At the r2SCAN on HSE06 geometries level, Ir on Zr's site in monoclinic ZrO2 (P21/c) (charge +2, spin 3/2, about C1 symmetry, nucleus: Zr with 7 O at 2.03 to 2.42 Å, 3.4 Å from the atom with the most spin) (remark: not checked against measurements) shows a quadrupolar coupling constant of ⁹¹Zr of -32.9 MHz.